At the HSE level, TiV$_{2}$O$_{4}$ in Imma shows a cell volume per atom of 10.9 Å3/atom.
At the GGA-PBEsol level, corundum V$_{2}$O$_{3}$ (-3% (10$\bar{1}$0) biaxial strain, out-of-plane dimension fixed) shows a density of states N(E) averaged over approximately E$_{F}$ ± 0.2 eV of 0.390 states/eV per atom, a spin polarization around the Fermi energy of 24.65 %, a largest atomic spin magnetic moment of 0.797 μB, a strain energy per atom of 34.05 meV atom⁻¹ and a mean in-plane stress σ$_{∥}$ (positive = tensile) of -20.36 GPa. As measured, unstrained V2O3 (R-3c) has an ordered moment of 1.2 μB (for V).
According to PET-OMat-S (machine-learned potential), Y$_{4}$MoAl$_{3}$ in I4/mmm has a cell volume per atom of 23.2 Å3/atom.
At the HSE level, Cr2InB2 in Cmmm shows a density of states N(E) averaged over approximately E$_{F}$ ± 0.4 eV of 0.497 states/eV per atom, a G$_{VRH}$ of 90.03 GPa, a VRH-averaged elastic modulus E of 236.2 GPa, a highest phonon frequency at q = 0 for the cell used in the calculation of 888.7 cm^-1, a Poisson's ratio (Hill) of 0.312 and a polycrystalline longitudinal sound velocity of 6.585 km/s.
At the r²SCAN level, Ni$_{4}$HgSb in C2/m shows a density of 11.31 g/cc, a mean nearest-neighbour distance of 2.602 Å, a cell parameter a of 4.567 Å, a b-axis length of 7.868 Å, a lattice constant c of 4.555 Å and a β angle of the conventional unit cell of 90.04 degrees.
At the rVV10 level, SbF3 in Ama2 (at 1.5 GPa) (remark: doubtful: it relaxed to a cell whose proportions differ from the given one's by over 8%; without LO-TO splitting) shows a highest optical phonon frequency at Γ of 514 cm^-1.
According to LDA, Cd$_{3}$Mg$_{4}$S$_{6}$Se in R3m (remark: doubtful: it includes the strain energy of another functional's geometry) has an enthalpy of formation of -1.06 eV/atom.
According to LDA, Cs3K3Br2ClI3 in Cm (remark: doubtful) has a hole effective mass m$_{h}$* harmonically averaged over directions of 1.476 m_e.
At the PET-OMAD-S (machine-learned potential) level, HfIrSb in F$\bar{4}$3m (same cell size and shape as TiIrSb) (remark: without LO-TO splitting) shows a highest optical phonon frequency at Γ of 193 cm^-1.
At the r²SCAN level, Ba$_{3}$Ti$_{2}$S$_{7}$ in I4/mmm (under 2 GPa) (remark: without LO-TO splitting) shows a highest optical phonon frequency at Γ of 340 cm^-1.
At the r²SCAN level, LiSrTlCl6 in P312 shows an electron band mass of 0.64 m_e.
At the HSE level, Ru2AgGa4 in I4/mmm shows a bulk modulus B of 152 GPa.